PBEsol gives In2GaAlN4 (#40) (remark: doubtful: it relaxed to a cell whose proportions differ from the given one's by over 8%) a relative energy E_rel (reference: I-4 ordering) of 29.25 meV per atom.
r2SCAN predicts that ZnGa2S4 (zinc thiogallate) (#1) (remark: doubtful: it includes the strain energy of another functional's geometry) has a relative energy E_rel (reference: I-4 ordering) of 20.39 meV per atom.